{"compound": "rhombohedral yttrium oxide fluoride", "space_group": "R-3m", "system": "erbium incorporated on the yttrium sublattice", "method": "r²SCAN", "unpaired electron count excluding 4f shells at charge 0": 0.0, "unpaired electron count excluding 4f shells at charge -1": 1, "unpaired electron count excluding 4f shells at charge -2": 0.0}